According to DFT-PBE, Na4Ta2NbBiO12 (#139) has a mean electron mass of 0.41 electron masses.
At the WC level, GaB2Al3As6 (P31m) (remark: doubtful) shows a mean electron mass of 0.11 electron masses.
According to DFT-PBE, MgZn5O6 (#157) has a mean electron mass of 0.19 electron masses.
According to DFT-PBE, GeSi2O6 (#21) has a mean electron mass of 0.55 electron masses.
At the DFT (LDA) level, a nanosheet of monoclinic GeP (#12) (2-layer) shows a mean electron mass of 0.28 electron masses.
According to PBE+D3, a nanosheet of BaSnF4 (#129) (1-layer-thick film) has a mean electron mass of 0.82 electron masses.
According to LDA (VWN), a nanosheet of 2H-WS2 (#194) (3-layer) has a mean electron mass of 0.58 electron masses.
At the DFT (LDA) level, Sn3SiC4 (#215) shows a mean electron mass of 0.57 electron masses.